Computed values

When the step HCOOH* → HCOO* + H* on COD-precovered Ru(0001) (1.3 COD/nm²) (1.59 nm² cell, cod: 1,5-cyclooctadiene) is calculated with rev-vdW-DF2 (remark: this method missed its lab check on clean surfaces' barriers), the activation energy from the adsorbed reactant is 0.15 eV and the reverse barrier height, E$_{b}$,rev, from products at infinite separation on the surface is 1.36 eV.
When the ligand transfer F* + SiCl(CH3)3 → Cl* + SiF(CH3)3, which hands Cl to a top Ga atom (originally bonded to 5 F) on GaF3(01-12) at its fivefold site (2.01 nm² cell) is calculated with r²SCAN+rVV10 (remark: the ligand ends on another atom), the final-state Cl-Ga distance between the intended bonding atoms is 3.88 angstrom.
We ran transition-state theory on rev-vdW-DF2//r²SCAN+rVV10 on the reaction O-H* + O-Sn(OMe)3* → (O)2Sn(OMe)2* + MeOH (later ligand exchange; following O-H* + Sn(OMe)4 → O-Sn(OMe)3* + MeOH; the grafted Sn is bonded to one O and one OH of the surface) on a-SiO$_{2}$ surface with an areal OH density of 4.1 × 10¹⁴ cm⁻² (1.45 nm² cell) (remark: r2SCAN+rVV10 missed its lab check on barriers; one patch of a glass that a learned potential made; the products lie above the transition state) and found that its log₁₀ k at 100 °C (barrier crossing, k in s⁻¹) is 6.9, its log₁₀ k at 200 °C (barrier crossing, k in s⁻¹) is 8.1, its log₁₀ k at 300 °C (barrier crossing, k in s⁻¹) is 8.9 and its log₁₀ k at 400 °C (barrier crossing, k in s⁻¹) is 9.5.
We ran r²SCAN on a Ga atom (bonded to 5 O; 3.22 Å from the defect) at an O vacancy (charge +2; the missing O was bonded to 3 Ga; nearest metals Ga at 1.7 Å, Ga at 2.4 Å, Ga at 2.7 Å, Ga at 2.9 Å and Ga at 3.2 Å) in amorphous Ga-Zn-O with Ga:Zn = 5:1 (remark: such values missed their lab check; a learned potential made the glass) and found that its C_Q(⁷¹Ga) is 15.4 MHz and its η (EFG) is 0.85.
We ran optB86b-vdW on a GaS multilayer of 4 layers with stacking sequence AbbA, BccB, CbbC, BccB (sites lettered from the bottom, anions in capitals) (remark: not checked against measurements) and found that its in-plane lattice parameter a constrained to the monolayer value is 3.592 angstrom, its out-of-plane potential difference (top minus bottom, in vacuum) is -16.2 mV and its out-of-plane 2D polarization (positive upward) is -0.143 pC/m.
We ran HSE06+rVV10 on r²SCAN+rVV10 geometries on lone lead atom on a free-standing one-layer InSe membrane with one missing Se atom in the top face (where it lands from above, in a periodic sheet of 63 atoms) and found that its HOMO energy relative to the vacuum level on the atom's side is -5.70 eV and its energy of the lowest unoccupied state referenced to the atom-side vacuum level is -4.63 eV.
When gaseous B(SH)2 (name: bis(sulfanyl)boron) is calculated with binary-encounter-Bethe (BEB) theory on G0W0 levels//ωB97X-D3(BJ) (remark: this method missed its lab check), the maximum total electron ionization cross section σ$_{max}$ is 10.5 Å².
We ran transition-state theory with Eckart tunneling on PW6B95-D3(BJ)//ωB97X-D3(BJ) on the gas-phase reaction Hf(CH3O)(MeCp)2(CH3) + cyclo[CH2SiH2CH2SiH2] → Hf(CH2SiH2CH2SiH2OCH3)(MeCp)2(CH3) (second reactant: a molecular model of a carbosilane ring of two Si; surface modeled: a low-k organosilicate) (remark: not checked against measurements; part of the path wasn't followed, so the barrier may be higher) and found that its log₁₀ of the second-order rate constant (cm³ molecule⁻¹ s⁻¹) in the infinite-pressure limit at 100 °C is -26.6, its log₁₀ of the second-order rate constant (cm³ molecule⁻¹ s⁻¹) in the infinite-pressure limit at 200 °C is -24.7, its log₁₀ of the second-order rate constant (cm³ molecule⁻¹ s⁻¹) in the infinite-pressure limit at 300 °C is -23.4 and its log₁₀ of the second-order rate constant (cm³ molecule⁻¹ s⁻¹) in the infinite-pressure limit at 400 °C is -22.5.
We ran harmonic transition-state theory on r²SCAN+rVV10//rev-vdW-DF2 on the reaction Ir(cyclo[C(CHCH3)CHCHCHCH])(chd)* → Ir(chd)* + cyclo[C(CHCH3)CHCHCHCH]* on Ir(211) (chd: 1,3-cyclohexadiene) (remark: the same calculation in rev-vdW-DF2 missed its lab check on barriers; an adsorbate's ring lies on the surface, and has nearly left its metal; an earlier saddle may be higher; no saddle, and the path may rise further) and found that its decadic logarithm of the forward rate coefficient in s⁻¹ at 200 °C is 11.6, its decadic logarithm of the forward rate coefficient in s⁻¹ at 300 °C is 11.8 and its decadic logarithm of the forward rate coefficient in s⁻¹ at 400 °C is 11.9.
We ran HISS on an O vacancy with added N near the interface of Al2O3 on Al0.25Ga0.75N(0001) (1.1 Å into the amorphous Al2O3 from interface 2, the N face, (000-1), of Al0.25Ga0.75N against Al2O3) (remark: one site in one model; the defect moves or rebonds away from this site; not checked against measurements) and found that its energy released on binding a free N atom, with the defect in charge state +1 both before and after is 5.39 eV, its energy released on binding a free N atom, with the defect in charge state 0 both before and after is 6.11 eV, its energy released on binding a free N atom, with the defect in charge state -1 both before and after is 8.01 eV, its N removal energy referenced to the free atom at E$_{F}$ = (E$_{c}$ + E$_{v}$)/2 of Al$_{0.25}$Ga$_{0.75}$N (positive if bound) is 6.11 eV and its N removal energy referenced to the free atom at E$_{F}$ = E$_{v}$ + E$_{g}$ of Al$_{0.25}$Ga$_{0.75}$N (positive if bound) is 8.01 eV.
When a Zn atom (bonded to 3 O; to 4 O without the defect; 2.11 Å from the defect) at an O vacancy holding one H (charge -1; as H on metal; the missing O was bonded to 1 Ga and 3 Zn; nearest metals Zn at 1.3 Å, Ga at 1.7 Å, Zn at 2.0 Å, Zn at 2.1 Å and Zn at 3.2 Å) in amorphous Ga-Zn-O with Ga:Zn = 1:2 is calculated with r²SCAN (remark: such values missed their lab check; a learned potential made the glass; it may ionize in a larger cell; metals trap two of the electrons, and in HSE06 such forms are almost never as stable as charge +1), the ⁶⁷Zn quadrupolar coupling constant C_Q is 42.7 MHz and the η (EFG) is 0.79.
We ran LAK ΔSCF on r²SCAN geometries on an In atom (neighbours O at 2.05, 2.11, 2.12, 2.22 and 2.41 Å; nearest metal Zn at 3.01 Å; 2.38 Å from the defect) at interstitial H (charge +1; as a hydroxyl; nearest metals In at 2.4 Å, Zn at 2.4 Å, In at 2.7 Å, Zn at 2.7 Å and In at 2.7 Å) in amorphous In-Zn oxide (In:Zn = 1:1) (remark: not checked against measurements; a learned potential made the glass; without the cell's charged background, about 0.2 eV higher per unit of positive charge) and found that its In 3d chemical shift in binding energy, referenced to the average of all In sites in the defect-free film is 0.30 eV.
When a $\mathrm{Se_{S}}$ center in zinc-blende ZnS (F$\bar{4}$3m) is calculated with r²SCAN, the selenium Bader net charge at a total defect charge of 0 is -0.85 e.
We ran GGA-PBEsol on the band of the symmetric Mo-O stretch of O bonded to Mo (one mode per cell) at the reacting site after the step O-H* + MoO2Cl2 → O-MoO2Cl* + HCl on Si$_{0.5}$Ge$_{0.5}$(100), dimers OH-terminated on Si and H-terminated on Ge, alternating sides along the row (1.2 nm² cell) (remark: not checked against measurements; one random arrangement of the alloy; the product may have lower forms; rough, from few k-points) and found that its integrated IR absorption intensity per cell, summed over both in-plane polarisations is 240 km/mol.
When bulk AlAs (F-43m) in which Be substitutes for 6.25% of the Al (N_Be = 1.4×10²¹ cm⁻³) (periodic array of neutral dopants, at the undoped r2SCAN lattice, no spin-orbit coupling) is calculated with r²SCAN (remark: the same calculation in HSE06 missed its lab check), the calculated bandgap shift upon doping, measured between the host-like band edges is -0.017 eV.
We ran r²SCAN on HSE06 geometries on the $\mathrm{Ti_{Hf}}$–$\mathrm{P_{Si}}$ complex in hafnium orthosilicate (I4$_{1}$/amd) (charge -2, spin 1/2, about C1 symmetry, nucleus: O with 1 Si at 1.62 Å, 1 Ti at 2.11 Å and 1 Hf at 2.21 Å, 2.11 Å from the atom with the most spin) and found that its Voronoi spin population of the atom is 0.014 electrons.
When a $\mathrm{Ir_{Mo}}$ center in rhombohedral molybdenum(IV) sulfide is calculated with DD-RSH-CAM, the d$_{NN}$(Ir–S) at q = +1 is 2.32 angstrom, the off-center displacement of Ir (charge state +1) is 0.28 angstrom, the d$_{NN}$(Ir–S) at q = 0 is 2.33 angstrom, the off-center displacement of Ir (charge state 0) is 0.29 angstrom, the d$_{NN}$(Ir–S) at q = -1 is 2.27 angstrom and the off-center displacement of Ir (charge state -1) is 0.60 angstrom.
We ran binary-encounter-Bethe (BEB) theory on G0W0 levels//ωB97X-D3(BJ) on gaseous SiCl(OMe)2 (name: chlorodimethoxosilicon) (remark: this method missed its lab check) and found that its maximum total electron ionization cross section σ$_{max}$ is 15.6 Å².
We ran r²SCAN on the $\mathrm{Si_{Y}}$–$\mathrm{N_{O}}$ complex in cubic yttrium(III) oxide (charge -2, C1 symmetry, local vibrational mode: the 2nd highest of 3, mainly a stretch of O-Si) (remark: its lab check passed, but had no case like this) and found that its harm. freq. is 706 1/cm, its wavenumber ν̃ in the harmonic approximation (Si-30 replacing Si-28 on the defect's Si site) is 699 1/cm and its ω$_{harm}$ (¹⁶O→¹⁸O, one O at 1.73 Å from defect Si) is 684 1/cm.
When an O atom (neighbours Ga at 1.88 Å (which has 5 O), Zn at 1.95 Å (4 O), In at 2.11 Å (6 O); 2.21 Å from the defect) at an O vacancy (charge +2; the missing O was bonded to 1 In and 2 Ga; nearest metals Ga at 2.1 Å, Ga at 2.2 Å, In at 2.8 Å, In at 3.4 Å and In at 3.5 Å) in amorphous InGaZnO_x (In/Ga/Zn molar ratio 3/1/1) is calculated with r²SCAN with a full core hole (remark: such values missed their lab check; a learned potential made the glass), the O K-edge XANES onset shift (same atom, with defect minus without) is 0.06 eV and the O K-edge XAS centroid shift vs. the same atom in the defect-free structure is -0.28 eV.
When the $\mathrm{Te_{As}}$–$\mathrm{Ga_{As}}$ complex in gallium(III) arsenide (charge 0, spin 1/2, about Cs symmetry, nucleus: As with 4 Ga at 2.46 to 2.47 Å, 3.99 Å from the atom with the most spin) is calculated with HSE, the ⁷⁵As nuclear quadrupole coupling constant is 19.0 MHz, the quadrupole asymmetry parameter is 0.15, the Voronoi spin population of the atom is 0.064 electrons, the site-projected net spin of s character (PAW sphere) is 0.003 electrons, the p-orbital spin population in the atom's PAW sphere is 0.033 electrons and the N$_{d}$↑ − N$_{d}$↓ in the atom's PAW sphere is 0.001 electrons.
When a Ga atom (bonded to 4 O; 3.34 Å from the defect) at an O vacancy (charge +2; the missing O was bonded to 3 Ga; nearest metals Ga at 1.9 Å, Ga at 2.4 Å, Ga at 2.7 Å, Ga at 3.0 Å and Ga at 3.2 Å) in amorphous Ga2O3 is calculated with HSE06 on r²SCAN geometries (remark: such values missed their lab check; a learned potential made the glass), the C_Q(⁷¹Ga) is 13.0 MHz.
We ran r²SCAN+rVV10 on one Ar atom in non-crystalline Hf$_{2}$Si$_{2}$O$_{5}$N$_{2}$ (at one cell's lowest site, centred 2.61 Å from the nearest atom of the undisturbed glass, closest contact Ar to O 2.81 Å) (remark: not checked against measurements; a learned potential made the glass) and found that its incorporation energy relative to the isolated gas species (negative if bound) is 0.16 eV and its vibrational zero-point contribution to the solution energy E$_{sol}$ is 0.02 eV.
We ran r²SCAN on r²SCAN+rVV10 geometries on the reaction Si-F + H2S → Si-SH + HF of one molecule with one Si-F bond in 7 at.% F-doped silica glass (SiOF) modeled as Si$_{36}$F$_{8}$O$_{68}$ (at one 1.58 Å bond picked as typical, with the attacked Si bonded to F at 1.58, O at 1.60, O at 1.60 and O at 1.62 Å, and the leaving F to 1 Si) (remark: barely checked against measurements; the glass is a bond-switching model; probably about 0.2 eV too low, to judge by coupled cluster on molecules) and found that its ΔE‡ (relative to the separated gas molecule and glass) is 2.03 eV and its transition-state energy above the molecule's lowest state beside the bond is 2.25 eV.